hexagonal carborundum (SiC) in P6<sub>3</sub>mc, Si-site In at the Si-core 90° partial (Shockley type, basal plane), 4H polytype, Burgers vector 1/3⟨1-100⟩, line along ⟨11-20⟩, glide plane (0001), core structure: glide set, with the double-period reconstruction, one defect per 12.3 Å of line by HSE06 on r2SCAN geometries (remark: not checked against measurements) -> most stable charge state (at the core, Fermi level at mid-gap) -1 e, most stable charge state (in the bulk, Fermi level at mid-gap) -1 e, transition level above the bulk valence band (+1/-1, at the core) 1.06 eV, transition level above the bulk valence band (0/-1, in the bulk) 0.37 eV
interstitial Y in organosilicate glass (SiCOH), CH3/Si = 1/3, electron chemical potential at midgap by DD-PBE0 on r2SCAN geometries (remark: not checked against measurements; the glass is a bond-switching model; a higher charge may be more stable) -> most stable charge state 1 e
interstitial K in amorphous Y<sub>2</sub>Si<sub>2</sub>O<sub>7</sub>, electron chemical potential at midgap by PBEsol on r2SCAN geometries (remark: not checked against measurements; a learned potential made the glass) -> most stable charge state 1 e
cubic elemental silicon (Si) in Fd-3m, Re dopant on the Si lattice site at the positive (interstitial) Frank partial, Burgers vector 1/3⟨111⟩, line along ⟨110⟩, fault plane (111), core structure: 5/7 ring, with every atom fourfold, one defect per 15.4 Å of line by HSE06 on r2SCAN geometries (remark: not checked against measurements) -> most stable charge state (at the core, Fermi level at mid-gap) -1 e, most stable charge state (in the bulk, Fermi level at mid-gap) -1 e, transition level above the bulk valence band (+1/0, at the core) 0.24 eV, transition level above the bulk valence band (0/-1, at the core) 0.43 eV, transition level above the bulk valence band (0/-1, in the bulk) 0.48 eV